First-principles data

PBEsol run on CaNiO3(100) (I4/mcm), 7.6 Å slab finished: mean density of states in a window of roughly ±0.2 eV centred on E_F = 0.814 states/eV per atom, DOS spin polarization near E_F = -37.71 %, highest spin moment of any atom = 0.186 μ_B
HSE06 run on Sr2MgAg (P4/mmm), (110) surface, 11.1 Å film (remark: doubtful) finished: mean density of states in a window of roughly ±0.2 eV centred on E_F = 0.656 states/eV per atom
LDA run on Sc2Si3 (Fdd2) finished: mean density of states in a window of roughly ±0.2 eV centred on E_F = 0.382 states/eV per atom
HSE06 run on PtAu4Ag4 (I4/mmm), (100) surface, 8.5 Å film finished: mean density of states in a window of roughly ±0.2 eV centred on E_F = 0.235 states/eV per atom